Calculated properties

## a-C28N28Si44 (mass density 2.379 g cm⁻³)
r2SCAN with HSE06's shift results
remark: a learned potential made the glass; this method failed a lab check: refractive index
refractive index n at λ = 633 nm: 2.421

## a-In2O3-SiO2-MgO-ZnO (molar ratio 26.6:38:17.7:17.7)
r2SCAN with HSE06's shift results
remark: a learned potential made the glass
refractive index n at λ = 633 nm: 1.826

## a-In2O3-SiO2-ZnO (molar ratio 26.6:36.7:36.7)
r2SCAN with HSE06's shift results
remark: a learned potential made the glass
refractive index n at λ = 633 nm: 1.872

## a-SnO2-GeO2-In2O3 (molar ratio 48.8:34.9:16.3)
r2SCAN with HSE06's shift results
remark: a learned potential made the glass
refractive index n at λ = 633 nm: 2.025

## amorphous In71Hf29 oxide
r2SCAN with HSE06's shift results
remark: a learned potential made the glass
refractive index n at λ = 633 nm: 2.095

## amorphous Al31Sn30In24Ga15 oxide
r2SCAN with HSE06's shift results
remark: a learned potential made the glass
refractive index n at λ = 633 nm: 1.935

## a-B0.49N0.21H0.3 (mass density 2.651 g cm⁻³)
r2SCAN with HSE06's shift results
remark: a learned potential made the glass; this method failed a lab check: refractive index
refractive index n at λ = 633 nm: 2.736

## amorphous Sn46Ga35Zn19 oxide
r2SCAN with HSE06's shift results
remark: a learned potential made the glass
refractive index n at λ = 633 nm: 2.016

## amorphous C50Si50 at 2.694 g/cm³
r2SCAN with HSE06's shift results
remark: a learned potential made the glass; this method failed a lab check: refractive index
refractive index n at λ = 633 nm: 2.827

## amorphous In60Zn27Ga13 oxide
r2SCAN with HSE06's shift results
remark: a learned potential made the glass
refractive index n at λ = 633 nm: 2.112

## amorphous Si92H8 at 2.230 g/cm³
r2SCAN with HSE06's shift results
remark: a learned potential made the glass; this method failed a lab check: refractive index
refractive index n at λ = 633 nm: 4.146

## a-N0.5Si0.5 (mass density 2.738 g cm⁻³)
r2SCAN with HSE06's shift results
remark: a learned potential made the glass; this method failed a lab check: refractive index
refractive index n at λ = 633 nm: 2.425

## amorphous In42Sn36Zn13Hf9 oxide
r2SCAN with HSE06's shift results
remark: a learned potential made the glass
refractive index n at λ = 633 nm: 2.075

## amorphous Si68La26B6 oxynitride with 45% N
r2SCAN with HSE06's shift results
remark: a learned potential made the glass
refractive index n at λ = 633 nm: 1.900

## amorphous Zn51Ga19Mg17In13 oxide
r2SCAN with HSE06's shift results
remark: a learned potential made the glass
refractive index n at λ = 633 nm: 1.971

## a-Zn0.41Ga0.32In0.27O1.295
r2SCAN with HSE06's shift results
remark: a learned potential made the glass
refractive index n at λ = 633 nm: 2.018